a supported iron cluster of 4 atoms on uncovered CoSi2(111) (Si-Co-Si trilayer-terminated) (lowest flat-lying form) was studied in r2SCAN+rVV10 (remark: its magnetic state differs between methods; the flat form isn't level), where its shortest Fe-Fe distance within the cluster equals 2.45 Å, its shortest distance to a surface Si atom equals 2.30 Å, its net Bader charge on the cluster equals 0.57 e, its net Hirshfeld spin moment on the cluster equals 10.3 μB and its adhesion energy against the free cluster frozen in this shape (positive if bound) equals 14.80 eV.